Calculations on Co10Au2In3Bi in Pmmm with MACE-MPA-0 (machine-learned potential) yield a frequency of the lowest Γ-point optical mode (negative values denote imaginary frequencies) of -62.43 cm⁻¹. Calculations on Sc6O in P-31m, #162 (-1.2% isotropic strain within the (0001) plane) with DFT (r2SCAN) yield a lattice constant a of 5.643 Å, a c of 5.261 Å, a calculated density of 3.270 g/cm3, a mean NN distance of 2.240 Å, a minimum distance from O to its nearest neighbors of 2.240 Å and a longest O–neighbour distance in the first coordination sphere of 2.240 Å. With r2SCAN+SOC, we obtain for Mg8Ag6AlIn in I4/mmm (remark: doubtful: it includes the strain energy of another functional's geometry) a formation energy of -0.2 eV atom⁻¹. With hybrid DFT (HSE06), we obtain for Ge2Sn4Se5Te in P3m1 a calculated minimum direct band gap of 0.508 eV.